Computed values

ωB97M-V//ωB97X-D3(BJ) gives WOCl4·py(g) → WOCl4(g) + py(g) (py: pyridine) (remark: not checked against measurements) a bond dissociation energy at 0 K of 1.05 eV.
HSE06 ΔSCF on r2SCAN+rVV10 geometries predicts that a Cl atom (bonded to Si; Cl-Si 2.09 Å; one of 2 alike) of intact adsorbed Si2Cl6 on bare GaN(10-10) surface (at a coverage of 1.01/nm²) (remark: not checked against measurements; partly dissociated, with a bond stretched by over 18%; at best metastable, as a reacted form is lower) has a ΔBE(Cl 2p3/2) vs. Cl bonded to Si in Si2Cl6(g) of -1.90 eV.
r2SCAN + transition-state theory predicts that H_i in a-In-Ga-Zn-O (In:Ga:Zn = 4:2:3) (168-atom model no. 3) (remark: a learned potential made the glass; not checked against measurements) has a proton-to-deuteron diffusion coefficient ratio at 100 °C of 2.3, a proton-to-deuteron diffusion coefficient ratio at 200 °C of 2.0 and a proton-to-deuteron diffusion coefficient ratio at 300 °C of 1.8.
LAK with a full core hole on r2SCAN geometries predicts that an O atom (neighbours Ga at 1.86 Å (which has 4 O), Zn at 2.02 Å (4 O), Zn at 2.04 Å (4 O), In at 2.20 Å (5 O)) in In-Ga-Zn oxide (amorphous, 2:1:3 metal atomic ratio) (undefected host, quenched structure no. 2, broadening width 1 eV, energies corrected to reproduce the experimental peak in ZnO) (remark: such values missed their lab check; a learned potential made the glass) has a rising-edge energy at 0.25 Mb in the O K-edge absorption spectrum of 532.59 eV, an intensity-weighted mean energy of the O K-edge absorption (528–548 eV) of 538.37 eV, an O K-edge XAS peak position (1st of 3 peaks) of 534.9 eV, an energy of the 2nd of 3 maxima in the oxygen K-edge X-ray absorption spectrum of 537.7 eV and an energy position of peak 3 of 3 in the O K-edge absorption spectrum of 546.3 eV.
RPBE on rescaled r2SCAN geometries predicts that the Ti-O pair (Ti on Co's site and interstitial O) in Co (space group Fm-3m) (108-site supercell) (remark: not checked against measurements) has a binding energy of the lowest-energy configuration found (positive = attractive) of 0.813 eV.
PW6B95-D3(BJ)//ωB97X-D3(BJ) gives the gas-phase protonolysis Al(CH3CH(CH3)O)(CH3)2 + CH3SH → Al(CH3CH(CH3)O)(CH3S)(CH3) + CH4 an enthalpy of reaction at 298 K of -110.1 kJ mol⁻¹.
ωB97M-V//ωB97X-D3(BJ) predicts that the gas-phase dissociation Ru(CO)2(tBu-dad)⁺ → Ru(CO)(tBu-dad)⁺ (rearranged) + CO (tBu-dad: 1,4-di-tert-butyl-1,4-diazabutadiene) (remark: not checked against measurements; far from the other functionals) has a ΔE of dissociation at 0 K of 1.96 eV.
r2SCAN on r2SCAN+rVV10 geometries gives a surface F atom (bonded to Al; 0.2 Å below the adsorbate-free surface's top heavy atom; one of 3 alike) beside intact adsorbed H2O on AlN (0001) face with adsorbed fluorine (F/top-layer Al atomic ratio = 0.75) (at a coverage of 1.00/nm²) (remark: the slab has an unscreened polarization field; a bond of the surface opens) an initial-state Bader charge of F (no core hole) of -0.87 e, a Bader charge on F in the core-hole state, including the charge of the hole of -0.01 e and a difference between the highest and lowest initial-state F 1s shifts of like atoms of 0.23 eV.
RPBE//rev-vdW-DF2 gives the reaction N2H4* → NH2NH* + H* on Ru(10-15) precovered with 1.8 (EtCp) per nm² (1.69 nm² cell) (remark: the clean surface's cell may differ in width) a TS energy shift, covered minus clean surface, gas-referenced of 0.73 eV.
RPBE on r2SCAN geometries gives interstitial Pt diffusion in titanium silicon carbide (space group P63/mmc) (remark: not checked against measurements) a barrier to migration parallel to the (001) plane of 0.19 eV and a transition-state solution energy of Pt, highest saddle, vs. elemental bulk Pt of 0.22 eV.
HSE06 + one-dimensional multiphonon theory predicts that the N_O defect in anatase titanium dioxide (spin state with total moment 0 μB for defect charge +5 and 1 μB for defect charge +4) (remark: it has rearranged away from the named sites; one charge is never the lowest (negative U); from an extrapolated curve; other routes probably dominate; such values missed their lab check badly, and real capture can be far faster) has an electron trapping cross-section at room temperature, direct multiphonon mechanism, trap charge +5 before capture of 9.3e-15 cm², an electron trapping cross-section at 150 K, direct multiphonon mechanism, trap charge +5 before capture of 2.1e-14 cm², an electron trapping cross-section at 450 K, direct multiphonon mechanism, trap charge +5 before capture of 5.5e-15 cm², an electron trapping coefficient at room temperature via direct multiphonon emission, trap charge state +5 prior to capture of 1.2e-07 cm³/s and a thermal activation energy of σ_n near 300 K, electron capture at q = +5 of -0.03 eV.
harmonic transition-state theory on r2SCAN+rVV10//rev-vdW-DF2 gives N2H4* → 2 NH2* on acac-precovered Ir(111) (3.1 acac/nm²) (1.61 nm² cell, acac: acetylacetonate) (remark: the same calculation in rev-vdW-DF2 missed its lab check on clean surfaces' barriers; the layer rearranges into a higher form than its reference, and a lower one may exist; the layer has a lower arrangement that the search missed; the search may have missed a lower arrangement of the layer) a log10 k_fwd (s⁻¹) at 200 °C of 7.8, a log10 k_fwd (s⁻¹) at 300 °C of 8.8 and a log10 k_fwd (s⁻¹) at 400 °C of 9.5.